First-principles data

Crystal  Space group  Method  Remark  Result
manganese iron silicide (Mn5Fe3Si16)  P4/mmm  r2SCAN  the magnetic order is undecided  maximum atomic magnetic moment μ_max 1.31 Bohr magnetons; saturation magnetization 0.09 T; magnitude of the spin polarisation P at the Fermi energy 28 %; magnetic energy difference ΔE = E_other − EFM (lowest-energy other order) -7 meV per magnetic atom
Ti-Co-Cu compound Ti2CoCu  Fm-3m  r2SCAN  -  maximum atomic magnetic moment μ_max 1.56 Bohr magnetons; saturation magnetization 0.01 T; magnitude of the spin polarisation P at the Fermi energy 52 %; magnetic energy difference ΔE = E_other − EFM (lowest-energy other order) 112 meV per magnetic atom
manganese iron germanide (MnFe3Ge2)  P21/m  r2SCAN  the magnetic order is undecided  maximum atomic magnetic moment μ_max 3.31 Bohr magnetons; saturation magnetization 1.57 T; magnitude of the spin polarisation P at the Fermi energy 31 %; magnetic energy difference ΔE = E_other − EFM (lowest-energy other order) 1.5 meV per magnetic atom
calcium vanadium oxide (CaV3O8)  P21/m  r2SCAN+U  the magnetic order is undecided  maximum atomic magnetic moment μ_max 0.42 Bohr magnetons; saturation magnetization 0.08 T; magnetic energy difference ΔE = E_other − EFM (lowest-energy other order) 0.0 meV per magnetic atom
lithium nickel palladium oxide (Li2NiPdO4)  P2/m  r2SCAN+U  -  maximum atomic magnetic moment μ_max 1.68 Bohr magnetons; saturation magnetization 0.00 T; magnetic energy difference ΔE = E_other − EFM (lowest-energy other order) -4 meV per magnetic atom
Co-Be compound CoBe6  R-3  r2SCAN  -  maximum atomic magnetic moment μ_max 0.94 Bohr magnetons; saturation magnetization 0.21 T; magnitude of the spin polarisation P at the Fermi energy 2 %; magnetic energy difference ΔE = E_other − EFM (lowest-energy other order) 12.1 meV per magnetic atom
Ba2Pr3Cu4  Immm  r2SCAN+rVV10  4f moments left out  maximum atomic magnetic moment μ_max 0.10 Bohr magnetons; saturation magnetization 0.00 T; magnitude of the spin polarisation P at the Fermi energy 0.00 %; magnetic energy difference ΔE = E_other − EFM (lowest-energy other order) -57 meV per magnetic atom
manganese niobium oxide (Mn3NbO8)  P1  HSE06  the magnetic order is undecided  maximum atomic magnetic moment μ_max 3.27 Bohr magnetons; saturation magnetization 0.20 T; magnetic energy difference ΔE = E_other − EFM (lowest-energy other order) -12 meV per magnetic atom
magnesium manganese titanium oxide (MgMnTi2O6)  R3  r2SCAN+U  -  maximum atomic magnetic moment μ_max 4.14 Bohr magnetons; saturation magnetization 0.00 T; magnetic energy difference ΔE = E_other − EFM (lowest-energy other order) -3 meV per magnetic atom
nickel indium tin oxide (Ni4In7SnO16)  P2/m  r2SCANh  the magnetic order is undecided  maximum atomic magnetic moment μ_max 1.70 Bohr magnetons; saturation magnetization 0.00 T; magnetic energy difference ΔE = E_other − EFM (lowest-energy other order) -9 meV per magnetic atom
Ni2(AsO4)F  Cc  r2SCAN+U  -  maximum atomic magnetic moment μ_max 1.73 Bohr magnetons; saturation magnetization 0.00 T; magnetic energy difference ΔE = E_other − EFM (lowest-energy other order) -9 meV per magnetic atom
calcium nickel oxide (CaNi2O4)  Pbcm  r2SCAN  -  maximum atomic magnetic moment μ_max 0.83 Bohr magnetons; saturation magnetization 0.00 T; magnetic energy difference ΔE = E_other − EFM (lowest-energy other order) -4 meV per magnetic atom
vanadium phosphide (V4P7)  P-42m  r2SCAN  the magnetic order is undecided  maximum atomic magnetic moment μ_max 0.33 Bohr magnetons; saturation magnetization 0.00 T; magnitude of the spin polarisation P at the Fermi energy 0.00 %; magnetic energy difference ΔE = E_other − EFM (lowest-energy other order) -3.8 meV per magnetic atom
silver platinum aluminum oxide (AgPtAl2O4)  P2/m  r2SCAN  the magnetic order is undecided  maximum atomic magnetic moment μ_max 0.13 Bohr magnetons; saturation magnetization 0.04 T; magnitude of the spin polarisation P at the Fermi energy 7 %; magnetic energy difference ΔE = E_other − EFM (lowest-energy other order) 3 meV per magnetic atom
MnAl4As2P2Se  Imm2  HSE06  -  maximum atomic magnetic moment μ_max 4.31 Bohr magnetons; saturation magnetization 0.00 T; magnetic energy difference ΔE = E_other − EFM (lowest-energy other order) -26 meV per magnetic atom
sodium calcium bismuth nitride (NaCa3Bi2N4)  Pmmm  r2SCAN  -  maximum atomic magnetic moment μ_max 0.12 Bohr magnetons; saturation magnetization 0.00 T; magnitude of the spin polarisation P at the Fermi energy 0.00 %; magnetic energy difference ΔE = E_other − EFM (lowest-energy other order) -6 meV per magnetic atom
Ti-Fe-Rh-Al compound TiFeRhAl  P42/mmc  r2SCAN  -  maximum atomic magnetic moment μ_max 0.34 Bohr magnetons; saturation magnetization 0.00 T; magnetic energy difference ΔE = E_other − EFM (lowest-energy other order) -152 meV per magnetic atom
Pr22ThOs7Tl4  Cmc21  r2SCAN  4f moments left out  maximum atomic magnetic moment μ_max 0.08 Bohr magnetons; saturation magnetization 0.01 T; magnitude of the spin polarisation P at the Fermi energy 2 %
osmium iridium silicide (Os11IrSi12)  P3  r2SCAN  the magnetic order is undecided  maximum atomic magnetic moment μ_max 0.17 Bohr magnetons; saturation magnetization 0.03 T; magnitude of the spin polarisation P at the Fermi energy 77 %; magnetic energy difference ΔE = E_other − EFM (lowest-energy other order) 1 meV per magnetic atom
manganese osmium aluminum germanide (MnOs2Al3Ge2)  P4/mmm  r2SCAN  -  maximum atomic magnetic moment μ_max 2.69 Bohr magnetons; saturation magnetization 0.00 T; magnitude of the spin polarisation P at the Fermi energy 0.00 %; magnetic energy difference ΔE = E_other − EFM (lowest-energy other order) -66 meV per magnetic atom
Zr-V-Al compound Zr2V3Al  P63/mmc  r2SCAN  -  maximum atomic magnetic moment μ_max 1.45 Bohr magnetons; saturation magnetization 0.10 T; magnitude of the spin polarisation P at the Fermi energy 7 %; magnetic energy difference ΔE = E_other − EFM (lowest-energy other order) -9 meV per magnetic atom
calcium lanthanum cobalt nitride (CaLaCoN2)  Pnma  r2SCAN  -  maximum atomic magnetic moment μ_max 1.56 Bohr magnetons; saturation magnetization 0.00 T; magnetic energy difference ΔE = E_other − EFM (lowest-energy other order) -10 meV per magnetic atom
sodium nickel oxide (Na4NiO3)  C2/m  r2SCAN+U  -  maximum atomic magnetic moment μ_max 1.63 Bohr magnetons; saturation magnetization 0.00 T; magnetic energy difference ΔE = E_other − EFM (lowest-energy other order) -4 meV per magnetic atom
monoclinic WO2  P21/c  r2SCAN+U  the magnetic order is undecided  maximum atomic magnetic moment μ_max 0.70 Bohr magnetons; saturation magnetization 0.00 T
vanadium iron cobalt silicide (VFe4CoSi2)  R3m  r2SCAN  -  maximum atomic magnetic moment μ_max 2.81 Bohr magnetons; saturation magnetization 0.00 T; magnitude of the spin polarisation P at the Fermi energy 0.00 %; magnetic energy difference ΔE = E_other − EFM (lowest-energy other order) -20.9 meV per magnetic atom
chromium osmium carbide (Cr2Os7C)  P-6m2  r2SCAN  -  maximum atomic magnetic moment μ_max 1.01 Bohr magnetons; saturation magnetization 0.00 T; magnitude of the spin polarisation P at the Fermi energy 0.00 %; magnetic energy difference ΔE = E_other − EFM (lowest-energy other order) -22 meV per magnetic atom
titanium tantalum iron antimonide (TiTa4Fe6Sb5)  I-4  r2SCAN  the magnetic order is undecided  maximum atomic magnetic moment μ_max 1.30 Bohr magnetons; saturation magnetization 0.04 T; magnitude of the spin polarisation P at the Fermi energy 100 %; magnetic energy difference ΔE = E_other − EFM (lowest-energy other order) 2 meV per magnetic atom
iron titanium tungsten oxide (Fe5Ti2WO12)  P1  r2SCAN+U  -  maximum atomic magnetic moment μ_max 3.85 Bohr magnetons; saturation magnetization 0.00 T; magnetic energy difference ΔE = E_other − EFM (lowest-energy other order) -51 meV per magnetic atom
Cu(NH2)2  C2/m  r2SCAN+rVV10  -  maximum atomic magnetic moment μ_max 0.55 Bohr magnetons; saturation magnetization 0.00 T; magnetic energy difference ΔE = E_other − EFM (lowest-energy other order) -49 meV per magnetic atom
MnHg2In4Pb2  C2/m  r2SCAN  -  maximum atomic magnetic moment μ_max 4.23 Bohr magnetons; saturation magnetization 0.00 T; magnitude of the spin polarisation P at the Fermi energy 0.00 %; magnetic energy difference ΔE = E_other − EFM (lowest-energy other order) -15 meV per magnetic atom
NaGdFe2Ti4O12  P42mc  r2SCAN+U  the magnetic order is undecided  maximum atomic magnetic moment μ_max 6.88 Bohr magnetons; saturation magnetization 0.82 T; magnetic energy difference ΔE = E_other − EFM (lowest-energy other order) 0.0 meV per magnetic atom
FeCoPt  Imma  r2SCAN  -  maximum atomic magnetic moment μ_max 3.02 Bohr magnetons; saturation magnetization 1.60 T; magnitude of the spin polarisation P at the Fermi energy 59 %; magnetic energy difference ΔE = E_other − EFM (lowest-energy other order) 181 meV per magnetic atom